Simulation summary

AM05 predicts that CoRuNi3Si10 in Imm2 has an electronic density of states near the Fermi level (within about 0.4 eV) of 0.228 states/eV per atom.

r2SCAN meta-GGA predicts that Ni2Pt4GeSi5 in Pm, #6 has an electronic density of states near the Fermi level (within about 0.4 eV) of 0.235 states/eV per atom.

DFT (PBEsol) predicts that the neutral Va(Mn) defect in Mn3Ge in Pm-3m, #221 (32 atoms/cell) has an electronic density of states near the Fermi level (within about 0.4 eV) of 1.134 states/eV per atom, a spin polarization P close to the Fermi level of 38.00 %, a net spin magnetic moment per cell of 39.01 μB and a largest local spin magnetic moment μ_spin of 1.897 μB.

DFT (PBE) predicts that L10 PdHg has an electronic density of states near the Fermi level (within about 0.4 eV) of 0.318 states/eV per atom.

DFT (PBE) gives the B(C) defect in HfNbCN in R3m, #160 (+1.5% biaxial strain in the (0001) plane, 1/7 doping) an electronic density of states near the Fermi level (within about 0.4 eV) of 0.325 states/eV per atom.

DFT (PBE) gives the Mo(Ta) defect (site 1 of 3) in ZrTa6C7 in R-3m, #166 (16.7% Mo-doped) an electronic density of states near the Fermi level (within about 0.4 eV) of 0.326 states/eV per atom.

r2SCAN meta-GGA gives the W(Hf) defect (6-fold site) in Hf2Zr2N3 in R3m, #160 (1 out of 8) (remark: doubtful) an electronic density of states near the Fermi level (within about 0.4 eV) of 0.461 states/eV per atom.

DFT (PBEsol) gives the Ge(Ni) defect in PtNiCuAl3 in R3m, #160 (1 out of 4) an electronic density of states near the Fermi level (within about 0.4 eV) of 0.440 states/eV per atom.

LAK predicts that the neutral Zr(Zn) defect in ZrNi4Zn in F-43m, #216 (24 atoms/cell) has an electronic density of states near the Fermi level (within about 0.4 eV) of 0.660 states/eV per atom.

DFT (PBE) gives the Ti(Zr) defect (site 2 of 2) in HfZrH4 in Imma, #74 (1 out of 4) an electronic density of states near the Fermi level (within about 0.4 eV) of 0.267 states/eV per atom.

rev-vdW-DF2 predicts that TiNb3Ru6Al2 in P-3m1 (remark: doubtful) has an electronic density of states near the Fermi level (within about 0.4 eV) of 0.309 states/eV per atom.

rev-vdW-DF2 predicts that the neutral Al(Ir) defect in B2 IrAl in Pm-3m, #221 (32 atoms/cell) (remark: doubtful) has an electronic density of states near the Fermi level (within about 0.4 eV) of 0.251 states/eV per atom.